First-principles data

* TaSn (space group P6₃mc, No. 186): GGA-PBEsol electronic density of states near the Fermi level (within about 0.2 eV) 0.984 states/eV per atom
* LiY3Pd2Hg2 (space group R-3m): GGA-PBEsol electronic density of states near the Fermi level (within about 0.2 eV) 0.778 states/eV per atom